Simulation summary

We ran DFT-r2SCAN on O substituting for C at the 90° C-core basal Shockley partial in SiC (carborundum) (P63mc, no. 186) (4H polytype, Burgers vector 1/3⟨1-100⟩, line along ⟨11-20⟩, glide plane (0001), core structure: glide set, with the double-period reconstruction, one defect per 12.3 Å of line) (remark: not checked against measurements) and found that its transition level above the bulk valence band (0/-1, at the core) is 2.23 eV, its transition level above the bulk valence band (+2/+1, in the bulk) is 1.70 eV and its transition level above the bulk valence band (+1/0, in the bulk) is 1.97 eV.
We ran DFT-r2SCAN on the Si vacancy at the 90° Shockley partial dislocation in Si (elemental silicon) (Fd-3m, no. 227) (Burgers vector 1/6⟨112⟩, line along ⟨110⟩, glide plane (111), core structure: glide set, with the double-period reconstruction, one defect per 15.4 Å of line) (remark: not checked against measurements) and found that its transition level above the bulk valence band (+1/0, in the bulk) is 0.03 eV, its transition level above the bulk valence band (0/-1, in the bulk) is 0.56 eV and its transition level above the bulk valence band (-1/-2, in the bulk) is 0.70 eV.
When V_N at the c-screw threading dislocation along [0001] in GaN (gallium(III) nitride) (P63mc, no. 186) (pure screw, b = [0001] along its own line, minimum-energy core found, single defect in a cell 10.4 Å long along the line) is calculated with DFT-r2SCAN (remark: not checked against measurements), the transition level above the bulk valence band (+1/0, at the core) is 1.53 eV and the transition level above the bulk valence band (0/-1, at the core) is 1.70 eV.
When Mn_Ga at the Ga core of the 30° Shockley partial dislocation in GaAs (gallium(III) arsenide) (F-43m, no. 216) (Burgers vector 1/6⟨112⟩, line along ⟨110⟩, glide plane (111), core structure: glide set, with its core atoms paired along the line, one defect per 16.0 Å of line) is calculated with DFT-r2SCAN (remark: not checked against measurements; includes the potential of a charged line, which depends on the cell), the transition level above the bulk valence band (+1/-1, at the core) is 0.42 eV.
When Ni on Ge's site at the 90° Shockley partial in Ge (Fd-3m) (Burgers vector 1/6⟨112⟩, line along ⟨110⟩, glide plane (111), core structure: glide set, with the double-period reconstruction, one defect per 16.1 Å of line) is calculated with DFT-r2SCAN (remark: not checked against measurements), the transition level above the bulk valence band (-1/-2, at the core) is 0.15 eV and the transition level above the bulk valence band (0/-1, in the bulk) is 0.09 eV.